DFT results

formula & space group & case & method & electron affinity [eV] \\
\hline
β-copper(II) orthovanadate & - & (111) surface plane, outermost layer O (out of 3 O), subsurface Cu, O, 2 O (out of 3 O) and V, from the bulk band edges & DFT (r2SCAN) & 6.4 \\
tetragonal ordered AlSb$_{0.5}$P$_{0.5}$ & I$\bar{4}$2d, #122 & (001) surface plane, outermost layer a half layer of Al, subsurface SbP, from the bulk band edges & hybrid DFT (HSE06) & 4.1 \\
monoclinic UPb2TeO8(001) surface & P21/c & terminated by O over Pb, from the bulk band edges & hybrid DFT (HSE06) & 3.1 \\
tetragonal AgFSeSr & P4/nmm, #129 & (001) surface plane, outermost layer a half layer of Ag, subsurface Se, from the bulk band edges & hybrid DFT (HSE06) & 3.6 \\
monoclinic Ca$_2$O$_6$PtRh & C2/m, #12 & (001) surface plane, outermost layer O, subsurface Rh, from the bulk band edges & hybrid DFT (HSE06) & 5.3 \\
Ag2HgSnSeS3 & Cm & (110) surface, ending in half a plane of Hg over Se, from the bulk band edges & hybrid DFT (HSE06) & 5.1 \\
NaLiCO3 & P1 & (011) surface, ending in Li over Li2O, from the bulk band edges & DFT (r2SCAN) & 0.4 \\
wurtz-stannite Ag$_2$CdS$_4$Si & - & (010) surface plane, outermost layer Ag$_2$S$_2$, subsurface SiS, from the bulk band edges & DFT (r2SCAN) & 4.1 \\